First-principles data

With LC-ωPBE, we obtain for a Si dangling bond (backed by two N and one O) near the interface of Si4O5N2 on Si(001) (1.9 Å into the amorphous Si4O5N2 from interface 1, total charge 0, reaction: Si• + H2S → Si-SH + H) (remark: one path at one site in one model; not checked against measurements) an initial-state energy relative to the isolated neutral dangling bond and gas-phase H$_2$S of 0.10 eV, an energy at the top of the minimum-energy path relative to the unreacted neutral dangling bond and isolated H$_2$S of 0.77 eV and a relative energy of the final state (zero: separated neutral dangling bond and H$_2$S gas molecule) of 0.63 eV.